Task: estimate the PBEsol result for KIF2 (P63/mmc).
Answer: lowest ω_opt(Γ) (< 0 if imaginary) -31.40 cm-1

Task: estimate the PET-OMat-S (machine-learned potential) result for rhombohedral Zr5Si (R32, #155).
Answer: lowest ω_opt(Γ) (< 0 if imaginary) 73.00 cm-1

Q: What does PBEsol give for SrSc2O4 (Cmcm)?
A: The lowest ω_opt(Γ) (< 0 if imaginary) is 94.71 cm-1, the isotropic average of the lattice thermal conductivity tensor at 300 K is 8.020 W m⁻¹ K⁻¹ and the direction-averaged lattice contribution to the thermal conductivity at 300 K with every element isotopically pure is 8.039 W m⁻¹ K⁻¹.

Q: What does HSE06 give for HfTiNbGe (P4mm) (on the lattice of HfTiNbSn)?
A: The lowest ω_opt(Γ) (< 0 if imaginary) is 105.8 cm-1.

Q: What does PET-MAD-S 1.6+D3(BJ) (machine-learned potential) give for monoclinic LaSc2F3At6 (Cm, #8) (on the lattice of LaY2F3At6) (remark: doubtful: this method may have relaxed the cell to another structure than the given one)?
A: The lowest ω_opt(Γ) (< 0 if imaginary) is 36.99 cm-1.

Q: What does PET-OMat-S (machine-learned potential) give for tetragonal GaAlBi2 (I-42d, #122) (remark: metallic, and in good metals electrons carry most of the heat; the lattice part leaves out scattering by electrons, so may be too high)?
A: The lowest ω_opt(Γ) (< 0 if imaginary) is 33.09 cm-1, the isotropic average of the lattice thermal conductivity tensor at 300 K is 12.64 W m⁻¹ K⁻¹, the lattice thermal conductivity perpendicular to the c axis at 300 K is 13.06 W m⁻¹ K⁻¹, the κ_L along the c axis at 300 K is 11.78 W m⁻¹ K⁻¹ and the direction-averaged lattice contribution to the thermal conductivity at 300 K with every element isotopically pure is 12.66 W m⁻¹ K⁻¹.

Q: What does HSE06+D3 give for hexagonal Ga2TeS (P6_3mc, #186) (+1.6% biaxial strain in the (0001) plane)?
A: The lowest ω_opt(Γ) (< 0 if imaginary) is 13.60 cm-1.

Task: estimate the r2SCAN result for C15 NbCr2 (+0.5% biaxial strain in the (001) plane).
Answer: lowest ω_opt(Γ) (< 0 if imaginary) 194.9 cm-1